DFT results

(100) Mn<sub>3</sub>B<sub>4</sub> surface in #71, 4.4 Å film; GGA-PBEsol (remark: doubtful); surface energy σ: 3.5 J m-2
CaHgBr<sub>2</sub> in #166; HSE; computed bandgap: 3.8 eV